DFT results

Compound	Symmetry	System	Functional	Rise of the phonon-limited resistivity with temperature at 300 K in r2SCAN, with any correction for spin-orbit coupling [% per K]
orthorhombic RhSb	Pnma	-	Ziman's formula (on r²SCAN's electron-phonon coupling, with PBEsol's spin-orbit correction)	0.354
ScHf	Pmma	spin-orbit: if heavy	Ziman's formula (on r²SCAN's electron-phonon coupling, with PBEsol's spin-orbit correction)	0.357
rhombohedral SrSn3	R-3m	-	Ziman's formula (on r²SCAN's electron-phonon coupling, with PBEsol's spin-orbit correction)	0.340
TlHfTe2	P-3m1	-	Ziman's formula (on r²SCAN's electron-phonon coupling, with PBEsol's spin-orbit correction)	0.339